Simulation summary

GeAsSe (No. 12) / rVV10 / formation enthalpy: -0.1 eV atom⁻¹